transition-state theory on r2SCAN+rVV10 (no better than guessing on published processes) gives the initial uptake of bis(ethylcyclopentadienyl)ruthenium with no inhibitor on Ru(0001) (clean) vs. a-TiO2 (4.1 OH nm⁻²) (precursor gas at 10 Pa) (remark: this method missed its lab check on sticking probabilities; first steps on ideal surfaces, not a film's selectivity; one patch of a glass that a learned potential made; this approach missed its lab check on selectivity; uptake on Ru(0001) may be too high) a log10 of the uptake rate on Ru(0001) over that on TiO2 (250 °C) of 11.3 and a log10 of the uptake rate on Ru(0001) over that on TiO2 (350 °C) of 9.8.